Calculated properties

Ga3AlP3As [Cm], -3% uniaxial strain along [010]
functional: MACE-MPA-0 (machine-learned potential)
strain energy per atom: 7.128 meV/atom
uniaxial stress (+ tensile, − compressive): -3.541 GPa

Sr3ZrTi2O9 [#164], shear strain of +1.5% between the [11-20] and [0001] directions
functional: MACE-MPA-0+D3(BJ) (machine-learned potential)
strain energy per atom: 0.981 meV/atom
shear stress component: 1.634 GPa

HfSeO, sheet, +0.5% biaxial strain in its plane
functional: rVV10
strain energy per atom: 0.895 meV/atom
average in-plane stress (tensile positive): 0.718 N/m

SnW2MoS8 [P3m1], -1% uniaxial strain along [11-20]
functional: r²SCAN+D3(BJ)
strain energy per atom: 1.273 meV/atom
uniaxial stress (+ tensile, − compressive): -2.098 GPa

GeSi2O6 [#21], under uniaxial strain of +3% in the [001] direction, other dimensions fixed
functional: LDA
strain energy per atom: 6.381 meV/atom
uniaxial stress (+ tensile, − compressive): 5.100 GPa

InGaAsP [#8], biaxially strained by -3% in the (010) plane
functional: PBEsol
strain energy per atom: 19.29 meV/atom
direction-averaged in-plane stress σ_ip (positive for tension): -4.271 GPa

ordered In0.5Al0.5N [#156], biaxially strained by +2% in the (11-20) plane
functional: PET-OMat-S (machine-learned potential)
strain energy per atom: 10.03 meV/atom
direction-averaged in-plane stress σ_ip (positive for tension): 5.973 GPa

Ge3C [#12], biaxially strained by +2% in the (010) plane
functional: SevenNet-0 (machine-learned potential)
strain energy per atom: 2.749 meV/atom
direction-averaged in-plane stress σ_ip (positive for tension): 1.196 GPa

MgCdS2 [R-3m], -0.8% uniaxial strain along [11-20]
functional: SevenNet-l3i5 (machine-learned potential)
strain energy per atom: 0.358 meV/atom
uniaxial stress (+ tensile, − compressive): -0.739 GPa

IrPtSi2 [Pmn21], +3% shear strain between [010] and [100]
functional: SevenNet-l3i5 (machine-learned potential)
strain energy per atom: 0.294 meV/atom
shear stress component: 0.433 GPa

GaAl7 [Cmmm], -1% uniaxial strain along [010]
functional: MACE-MPA-0 (machine-learned potential)
strain energy per atom: 0.357 meV/atom
uniaxial stress (+ tensile, − compressive): -0.691 GPa

In4GaP3As2 [R3m], +2.4% biaxial strain in the (0001) plane, other dimensions held
functional: GFN1-xTB (tight binding)
strain energy per atom: 12.31 meV/atom
direction-averaged in-plane stress σ_ip (positive for tension): 2.991 GPa